According to PET-MAD-S 1.6 (machine-learned potential), BaSi6N8O (space group Imm2) (under an applied pressure of 3 GPa) has a volume of 11.7 Å³ per atom.
According to Stillinger-Weber (force field), Hg5S3Te2 (space group Imm2) has a volume of 28.2 Å³ per atom.